Calculated properties

With GGA-PBEsol, we obtain for ZrSc2Mg (P4/mmm) (remark: without LO-TO splitting) an ω_max(Γ) of 242 cm^-1.